At the r2SCAN with semicore states level, a Zn atom (bonded to 4 O at 1.94 to 2.18 Å) in amorphous InGaZnO4 of low density (5.24 g/cm³) (defect-free, quenched sample 8) (remark: such values missed their lab check; a learned potential made the glass) shows a quadrupole coupling C_Q of ⁶⁷Zn of 35.3 MHz.

At the LAK on r2SCAN geometries level, a Zn atom (bonded to 4 O; 3.52 Å from the defect) at an O vacancy (charge 0; the missing O was bonded to 2 Ga and 2 Zn; nearest metals Ga at 1.4 Å, Ga at 1.6 Å, Zn at 2.1 Å, Zn at 2.5 Å and Zn at 3.3 Å) in amorphous 1:3:6 indium-gallium-zinc oxide (remark: such values missed their lab check; a learned potential made the glass) shows a quadrupole coupling C_Q of ⁶⁷Zn of 21.9 MHz.